When Ag incorporated on the Cd sublattice next to an interstitial H atom (Ag_Cd–H_i) in zinc-blende cadmium(II) telluride (charge 0, atom: Te with 1 H at 1.70 Å and 3 Cd at 2.92 Å, 1.7 Å from the defect) is calculated with HSE06 ΔSCF on r2SCAN geometries (remark: such values missed their lab check, which had only other elements), the core-level Te 3d binding-energy shift (relative to the perfect crystal) is 0.88 eV.